Calculated properties

tetragonal HoCu2Si2 (holmium copper silicide) (I4/mmm, tetragonal) | HSE06 hybrid DFT | density of states N(E) averaged over approximately EF ± 0.4 eV 0.186 states/eV per atom | electron spin polarization in an energy window around EF 0.34 % | maximum spin magnetic moment on a single atom 4.037 μ_B [observed: ordered moment 8.2 μB (for Ho)]
triclinic AgGa4Al3 intermetallic (P-1, triclinic) | rVV10 | density of states N(E) averaged over approximately EF ± 0.4 eV 0.395 states/eV per atom
tetragonal Ca2Pt3InAl4 intermetallic (P-4m2, tetragonal), Ca_i[0] center, 30-atom supercell | r2SCAN+SOC | density of states N(E) averaged over approximately EF ± 0.4 eV 0.427 states/eV per atom
Zr4TiN5 (I4/m) | r2SCAN+SOC | density of states N(E) averaged over approximately EF ± 0.4 eV 0.374 states/eV per atom
hexagonal pentatitanium trisilicide | optPBE-vdW | density of states N(E) averaged over approximately EF ± 0.4 eV 0.751 states/eV per atom
tetragonal HfNb2Al2 intermetallic (P4/mbm, tetragonal), Si_Al center, on 1 of 12 sublattice sites | r2SCAN meta-GGA | density of states N(E) averaged over approximately EF ± 0.4 eV 0.575 states/eV per atom
orthorhombic WRu6Al5 intermetallic (Cmmm, orthorhombic), W_Al[0] center (site 3 of 3), 36-atom supercell | optB88-vdW | density of states N(E) averaged over approximately EF ± 0.4 eV 0.424 states/eV per atom
tetragonal Sc2NiGa intermetallic (P4/mmm, tetragonal) | BEEF-vdW | density of states N(E) averaged over approximately EF ± 0.4 eV 0.671 states/eV per atom
hexagonal MgV6P4 (magnesium vanadium phosphide) (P-6m2, hexagonal) | r2SCAN+SOC | density of states N(E) averaged over approximately EF ± 0.4 eV 0.792 states/eV per atom
Au (Im-3m) | HSE06 hybrid DFT | density of states N(E) averaged over approximately EF ± 0.4 eV 0.237 states/eV per atom
monoclinic Hf2FeSi2 (hafnium iron silicide) (C2/m, monoclinic), As_Si center (next to 1 Fe, 7 Hf and 1 Si), on 1 of 12 sublattice sites | DFT-LDA | density of states N(E) averaged over approximately EF ± 0.4 eV 0.575 states/eV per atom
V2HfTa2C5 (R3m), neutral V vacancy (site 1 of 2), 40-atom cell | r2SCAN meta-GGA | density of states N(E) averaged over approximately EF ± 0.4 eV 0.332 states/eV per atom
hexagonal Ru7Co3 intermetallic (P-6m2, hexagonal), Mn_Co center (site 1 of 2), 11.1% Mn-doped | GGA-PBEsol (remark: doubtful) | density of states N(E) averaged over approximately EF ± 0.4 eV 1.002 states/eV per atom | electron spin polarization in an energy window around EF -0.74 % | total magnetic moment per cell 6.426 μ_B | maximum spin magnetic moment on a single atom 1.669 μ_B
hexagonal PdMoP2 (palladium molybdenum phosphide) (P6_3/mmc, hexagonal), V_P[0] center, 32-atom supercell | vdW-DF-cx | density of states N(E) averaged over approximately EF ± 0.4 eV 0.403 states/eV per atom
tetragonal MgCu2SnTe4 (magnesium copper tin telluride) (P-42m, tetragonal), Cd_Cu center, 25% Cd-doped | rMS-RPBEl | density of states N(E) averaged over approximately EF ± 0.4 eV 0.202 states/eV per atom
trigonal Ru9Ir5 intermetallic (P3m1, trigonal), Cu_Ir center (site 2 of 5), 20% Cu-doped | HSE06 hybrid DFT | density of states N(E) averaged over approximately EF ± 0.4 eV 0.658 states/eV per atom
tetragonal Pt3CuAl2 intermetallic (P4/mmm, tetragonal), V_Cu[0] center, 24-atom supercell | HSE06 hybrid DFT | density of states N(E) averaged over approximately EF ± 0.4 eV 0.235 states/eV per atom
CaAg2 (Imma), neutral Ag vacancy, 24-atom cell | r2SCAN+D4 | density of states N(E) averaged over approximately EF ± 0.4 eV 0.406 states/eV per atom
hexagonal YV6Sn6 intermetallic (P6/mmm, hexagonal) | optB86b-vdW | density of states N(E) averaged over approximately EF ± 0.4 eV 0.664 states/eV per atom
tetragonal Ir3Pt intermetallic (I4/mmm, tetragonal) | TM | density of states N(E) averaged over approximately EF ± 0.4 eV 1.098 states/eV per atom
Rh2PtAl (I-4m2), Ge substituting for Al, 1 in 8 | GGA-PBEsol | density of states N(E) averaged over approximately EF ± 0.4 eV 1.002 states/eV per atom
rhombohedral RhPd4 intermetallic (R-3m, rhombohedral), V_Pd[0] center (next to 9 Pd and 3 Rh), 35-atom supercell | BEEF-vdW | density of states N(E) averaged over approximately EF ± 0.4 eV 1.681 states/eV per atom
BaPd5Au7 (C2) | HSE06 hybrid DFT | density of states N(E) averaged over approximately EF ± 0.4 eV 0.300 states/eV per atom
orthorhombic TiSb4 (titanium antimonide) (Cmmm, orthorhombic) | optB88-vdW | density of states N(E) averaged over approximately EF ± 0.4 eV 0.740 states/eV per atom